Computed values

(010) Ga3AlAs2Sb2 surface [Cm, #8], 6.3 Å thick film by HSE06 → ionization potential 5.3 eV
Ga4Se3S [Cm, #8], two-dimensional (2D) nanosheet, 1 ML by r2SCAN+D3(BJ) (remark: doubtful) → ionization potential 6.2 eV